DFT results

Formula & Space group & Case & Functional & Remark & Result \\
\hline
L12 Ni$_{3}$Ge & - & Ru at the Ge position ($\mathrm{Ru_{Ge}}$), 1 out of 8 & r²SCAN & - & substitution energy 2.05 eV \\
ZrMoSeTe$_{3}$ & P3m1 & I at the Te position ($\mathrm{I_{Te}}$) (site 3 of 3), 1 out of 12 & HSE06 & - & density of states within about 0.4 eV of the Fermi level 0.277 states/eV per atom \\
hcp Ru & - & (10$\bar{1}$1) surface plane, film 4.1 angstroms in thickness & PBEsol+DMFT & - & largest lasting moment of a d shell in the paramagnet 0.154 μB; largest instantaneous moment of a d shell 1.627 μB; mass enhancement of the quasiparticles 1.258 \\
CaLaCuGa intermetallic & - & film with its surfaces parallel to the (110) planes, thickness of about 10 Å, with substitution of the outermost Ca by Sr & HSE06 & - & work function 2.71 eV \\
barium copper arsenide (BaCuAs) & P6$_{3}$/mmc & neutral native Cu interstitial ($\mathrm{Cu_{i}}$), 24-site supercell, all Δμ = 0 relative to the elemental phases & HSE06 & doubtful: it includes the strain energy of another functional's geometry & formation energy 2.30 eV \\
Nb3V3C4 & Amm2 & - & LAK & - & formation energy -0.17 eV per atom \\
hafnium titanium molybdenum silicide (Hf$_{2}$TiMoSi$_{2}$) & P2$_{1}$/m & (100) surface plane, film 13.8 angstroms in thickness & PBEsol & - & surface energy 2.69 J/m² \\
Ru$_{2}$Ni$_{3}$Cu$_{2}$ intermetallic & R$\bar{3}$m & - & PBEsol & - & bulk modulus 225 GPa \\